First-principles data

formula & system & functional & remark & 5-cell median of log₁₀ permeability at 25 °C in the dilute limit, with permeability in mol·m/(m²·s·Pa) \\
\hline
amorphous SiO2 & one HF molecule & transition-state theory on PBE0-D3(BJ) on r2SCAN+rVV10 geometries & not checked against measurements; a learned potential made the glass; may hold only below about 10^4 Pa; uncertain by an order of magnitude or more; a real film may be far more permeable; in some cells a lower path may be missing, or one of the path's saddles is unconfirmed, so the barrier may be too low & -17.9 \\